Simulation summary

Formula & Space group & Case & Method & Total net spin on iridium atoms [electrons] & Total net spin on oxygen atoms [electrons] & Total net spin on silicon atoms [electrons] \\
\hline
quartz (SiO₂) & P3₂21, #154 & point defect Ir_Si, q = +2, S = 1/2, approximately C2 symmetry & HSE & 0.48 & 0.52 & 0.01 \\